First-principles data

Within PBEsol on rescaled r²SCAN geometries, a Br interstitial (Br_{i}) in Al2Au in Fm-3m (at 1 bar Br2, assuming no compound formation) (remark: not checked against measurements; the lowest interstitial has a host atom off its site, which may take a high barrier to reach; in the undisturbed crystal it would dissolve less, bind to vacancies much more strongly and perhaps move faster) is found to have a log10 of the solubility in Br atoms per host atom (100 °C) of -41.6, a log10 of the solubility in Br atoms per host atom (400 °C) of -24.7 and a log10 of the solubility in Br atoms per host atom (800 °C) of -16.9.